DFT results

Si [Fd-3m], cleavage through a sheet of Al on Si sites in the (111) plane, 1.95 Al per nm² or 1 per 4 primitive cells of the plane, neutral cell, cut between atomic planes 2.36 Å apart by DFT-r2SCAN → unrelaxed separation energy at an opening displacement of 2.2 Å 2.888 J/m², rigid separation energy in the large-separation limit 3.033 J/m²
Al [Fm-3m], cleavage on the (210) plane, cut between atomic planes 0.89 Å apart by DFT-r2SCAN → unrelaxed separation energy at an opening displacement of 1.4 Å 1.561 J/m², unrelaxed separation energy at an opening displacement of 1.9 Å 1.900 J/m², unrelaxed separation energy at an opening displacement of 2.6 Å 2.185 J/m², unrelaxed separation energy at an opening displacement of 3.6 Å 2.366 J/m², rigid separation energy in the large-separation limit 2.440 J/m²
Cu [Fm-3m], (111) cleavage with N occupying interstitial sites on the fracture plane, 4.52 N per nm² or 1 per 4 primitive cells of the plane, neutral cell, cut between atomic planes 2.06 Å apart by DFT-r2SCAN → unrelaxed separation energy at an opening displacement of 2.2 Å 2.711 J/m², rigid separation energy in the large-separation limit 2.942 J/m²